Task: estimate the r²SCAN+rVV10 result for the band of the Ga-Cl stretch of Cl bonded to Ga (one mode per cell) at the reacting site after the step HfCl4 → HfCl3* + Cl* on bare GaAs(110) (1.4 nm² cell) (remark: the product may have lower forms).
Answer: harmonic frequency 364 cm^-1